Calculated properties

According to r2SCAN+rVV10, an unsupported (101) nanosheet comprising 4 cationic layers of orthorhombic Pca21-Hf₀.₅Zr₀.₅O₂ (adsorbate-free, polar along c, Hf and Zr ordered in alternate layers) (remark: not checked against measurements; includes the effect of the field from its faces' net charge; it may have no barrier to the lower form; only metastable) has an energy above the lowest structure found for this film of 99 meV per cation.